DFT results

amorphous InGaZnO4 (a-InGaZnO4), O atom (bonded to 2 In and 2 Ga; 2.72 Å from the defect) at an O vacancy (charge +2; the missing O was bonded to 3 In and 1 Zn; nearest metals In at 2.2 Å, In at 2.4 Å, Zn at 2.5 Å, In at 2.5 Å and Zn at 3.1 Å) | DFT-r2SCAN (remark: such values missed their lab check; a learned potential made the glass) | quadrupole coupling C_Q of ¹⁷O: 2.14 MHz | field-gradient asymmetry η: 0.65
the reaction IrH(CO)2* → Ir(CO)2* + H* on Ir(111) | optB88-vdW//rev-vdW-DF2 (remark: this method puts whole depositions too far uphill) | reaction energy (each species adsorbed separately): 0.02 eV
AlN(0001) with 3/4 ML NH2 and 1/4 ML NH3 on the top-layer Al atoms, reaction N-H* + MoOF4 → N-MoOF3* + HF, A = 1.00 nm² per cell | optB88-vdW//r2SCAN+rVV10 (remark: r2SCAN+rVV10 missed its lab check on barriers; an unconfirmed saddle; other bonds change too; the polar slab has an unscreened field; the saddle may be that of another motion) | transition-state energy (relative to the separated reactants): -0.36 eV
amorphous SiO2, reaction Si-O + CH3OH → Si-OCH3 + H-O of one molecule with one Si-O bond, at one 1.64 Å bond picked for a low transition state, with the attacked Si bonded to 4 O, and the leaving O to 2 Si at an angle of 128° to the bond | r2SCAN+rVV10 (remark: barely checked against measurements; a learned potential made the glass; probably about 0.2 eV too low, to judge by coupled cluster on molecules) | transition-state energy (relative to the free gas and the empty glass): 0.18 eV | activation barrier (from the molecule's lowest state beside the bond): 0.51 eV
chain-C6 adsorbed on Al-terminated θ-CuAl2(001), chain-C6: a chain of bare carbon atoms | r2SCAN+rVV10//rev-vdW-DF2 (remark: the same calculation in rev-vdW-DF2 missed its lab check) | formation energy (against CH4(g) and H2(g)): 11.75 eV
amorphous In-Ga-Zn-O (In:Ga:Zn = 2:1:2), random O atom, free of defects | r2SCAN with a full core hole (remark: such values missed their lab check; a learned potential made the glass) | onset of the O K-edge absorption (where the cross-section reaches 0.25 Mb, with 1 eV broadening, calibrated to ZnO's measured peak, mean over the 5 sites where it's bonded to 2 In and 2 Zn): 531.89 eV | onset of the O K-edge absorption (where the cross-section reaches 0.25 Mb, with 1 eV broadening, calibrated to ZnO's measured peak, mean over the 4 sites where it's bonded to 3 In and 1 Zn): 531.57 eV | onset of the O K-edge absorption (where the cross-section reaches 0.25 Mb, with 1 eV broadening, calibrated to ZnO's measured peak, mean over the 4 sites where it's bonded to 1 In, 1 Ga and 1 Zn): 532.01 eV | centroid of the O K-edge absorption (over 528 to 548 eV, with 1 eV broadening, calibrated to ZnO's measured peak, mean over 32 sites): 538.48 eV | centroid of the O K-edge absorption (over 528 to 548 eV, with 1 eV broadening, calibrated to ZnO's measured peak, lowest of 32 sites): 537.98 eV | centroid of the O K-edge absorption (over 528 to 548 eV, with 1 eV broadening, calibrated to ZnO's measured peak, highest of 32 sites): 539.05 eV
CH3CCH3* → CH3CCH2* + H* on the Al-terminated Al3Ti(110) surface | optB88-vdW//rev-vdW-DF2 (remark: not checked against measurements) | reaction energy (each species adsorbed separately): 0.38 eV
gas-phase reaction Ru(CO)3(tBu-dad) → Ru(CO)3 + tBu-dad, tBu-dad: 1,4-di-tert-butyl-1,4-diazabutadiene | CCSD(T)//PBE0-D3(BJ) (remark: not checked against measurements) | bond dissociation enthalpy at 298 K: 275.5 kJ/mol
gaseous SbCl2(NHMe) | PBE0-D3(BJ) | dipole moment: 3.16 D | HOMO energy: -7.47 eV | computed HOMO-LUMO gap: 5.90 eV | zero-point energy: 147.8 kJ/mol | standard entropy at 298 K: 384 J/(mol K) | harmonic wavenumber of the strongest infrared band: 445 cm-1
gallium(III) phosphide (GaP), interstitial molybdenum atom | G0W0 from r2SCAN + r2SCAN relaxation energies (remark: a lower state may be missing; less sure for a partly filled d or f shell; not converged with the cell's size; not checked against measurements) | transition level above valence band (+1/0): 1.07 eV
amorphous In-Zn oxide (In:Zn = 5:1), O atom (neighbours In at 2.09 Å (which has 6 O), In at 2.11 Å (6 O), In at 2.19 Å (5 O); 3.45 Å from the defect) at an O vacancy (charge 0; the missing O was bonded to 4 In; nearest metals In at 2.1 Å, In at 2.2 Å, In at 2.6 Å, In at 2.7 Å and Zn at 3.3 Å) | LAK on r2SCAN geometries (remark: such values missed their lab check; a learned potential made the glass; the structure isn't a minimum in HSE06) | quadrupole coupling C_Q of ¹⁷O: 4.78 MHz | field-gradient asymmetry η: 0.73
clean (100) surface of TiN, reaction IMe → C5H7N2* + H* (by C-H scission, on the surface's metal atoms; IMe = 1,3-dimethylimidazol-2-ylidene), A = 1.16 nm² per cell | rev-vdW-DF2//r2SCAN+rVV10 (remark: r2SCAN+rVV10 missed its lab check on barriers) | activation barrier (from the adsorbed state): 1.49 eV | transition-state energy (relative to the separated reactants): 0.08 eV
β-Si3N4(0001) (NH2: 6.0 nm⁻², NH: 6.0 nm⁻²), etch step (*N)2(*NH)Sn(NH2) + HF(g) + H2O(g) → (*N)2(*NH)SnF + H2O(g) + NH3(g) (HF replacing NH2, with H2O as the proton's relay; Sn in place of the reacting Si atom), simulation cell of 1.50 nm² | HSE06-D3(BJ)//r2SCAN+rVV10 with a CCSD(T) cluster correction (remark: r2SCAN+rVV10 missed its lab check on barriers) | activation barrier (from an intermediate): 0.36 eV | transition-state energy (relative to the separated reactants): -0.64 eV | reverse barrier (from an intermediate): 0.79 eV | overall barrier (largest rise from any state to a later one, desorption included): 0.90 eV
CO adsorbed on Ru(0001) precovered with 1 ML H in fcc hollows, intact molecule, surface coverage 0.99 nm^-2 | RPA@PBEsol//r2SCAN+rVV10 (remark: not checked against measurements) | adsorption energy (negative if bound): -0.28 eV
clean 2×1-reconstructed Si(001) surface, gain peak (mostly the P-H stretch of PH2 bonded to Si) in the infrared difference spectrum (after less before, reacting groups only, field normal to the surface, 20 cm-1 line width) of the step PH3(g) → PH2* + H* (at the two atoms of one dimer (bare Si and bare C)), in-plane cell area of 2.4 nm² | r2SCAN+rVV10 (remark: not checked against measurements; this method's intensities are noisy on Si and Ge, and weak ones by twofold or more; the product may have lower forms) | infrared intensity gained (per cell, as that of one line of the same height): 2.4 km/mol
zinc(II) oxide (ZnO), native oxygen interstitial, ground-state structure at each charge state q | DFT-HSE06 (remark: not checked against measurements) | transition level above the valence band top at a hydrostatic volume change of -1.5% (+1/0): 0.639 eV | transition level above the valence band top at a hydrostatic volume change of +1.5% (+1/0): 0.727 eV | transition level above the valence band top at -2% biaxial strain in the (001) plane (+1/0): 0.615 eV | transition level above the valence band top at +2% biaxial strain in the (001) plane (+1/0): 0.758 eV | transition level above the valence band top at -1% strain under uniaxial stress along [100] in the most favourable orientation (+1/0): 0.651 eV | transition level above the valence band top at +1% strain under uniaxial stress along [100] in the most favourable orientation (+1/0): 0.687 eV